PBEsol on HSE06 geometries predicts that Fe on Ti's site in rutile TiO2 (P42/mnm) (charge +2, spin 2, about Cs symmetry, nucleus: O with 1 Fe at 1.85 Å and 2 Ti at 1.97 to 1.99 Å, 1.85 Å from the atom with the most spin) has an isotropic ¹⁷O hyperfine coupling a of -0.41 MHz, an axial ¹⁷O hyperfine coupling b (A∥ = a + 2b) of 2.14 MHz, a quadrupole coupling eQVzz/h of ¹⁷O of -4.45 MHz and a net spin on the atom (in its Voronoi cell) of 0.058 electrons.

RPBE ΔSCF on r²SCAN+rVV10 geometries gives a surface Cu atom (bonded to 9 Cu, and to 2 C of the adsorbate; 0.2 Å above the adsorbate-free surface's top heavy atom) beside intact adsorbed C2H4 on bare Cu(111) (coverage 1.14 per nm²) a core-level Cu 2p3/2 binding energy (from the Fermi level, calibrated to one measured line) of 933.01 eV and a core-level Cu 2p3/2 binding-energy shift (relative to the substrate's own line) of 0.20 eV.